DFT results

adsorption structure of Cl2 on bare, non-hydroxylated m-HfO2(-111), coverage 0.76 per nm², intact
functional: r2SCAN+rVV10
remark: not checked against measurements; at best metastable, as a reacted form is lower in r2SCAN+rVV10
adsorption energy (negative if bound): -0.76 eV

gaseous NiHF⁺, doublet, rearranged, cation of: fluorohydridonickel
functional: ωB97X-D3(BJ)
r(Ni-H): 2.781 angstrom
r(Ni-F): 2.039 angstrom
F–Ni–H valence angle: 14 degrees